- LaInPO (R-3m): r2SCAN shifted to the HSE06 gap calculated onset energy in excess of the band gap E<sub>g</sub> 0.05 eV, threshold energy for direct absorption of 10 per micrometer 2.97 eV, α<sub>dir</sub>(589 nm) 0.00 per μm, ideal PCE at 0.5 μm absorber thickness (direct transitions only) 13.1 %
- BiIrSc (#216): DFT-r2SCAN average Bader volume of Sc 11.6 Å³, average Bader volume of Ir 27.8 Å³, average Bader volume of Bi 27.4 Å³